First-principles data

Within RS-DDH, monoclinic Ge2 H4 O2 S1 Se1 (#7) (external pressure of 4 GPa) is found to have a calculated band gap of 3.9 eV.

Within HSEsol, monoclinic Al4 Ca1 Pd2 Si2 Sr1 (#5) is found to have an average volume per atom of 19 Å³ per atom.

orthorhombic lutetium oxybromide (#59) (at the lattice parameters of ScOBr) was studied in HLE17 (remark: doubtful), where its harmonic average of the effective mass of holes over crystal directions equals 1.871 m₀.

monoclinic Cd1 Se1 Sn1 Te1 (#11) was studied in r²SCAN+rVV10 (remark: doubtful: it includes the strain energy of another functional's geometry), where its formation energy equals -0.4 eV atom⁻¹.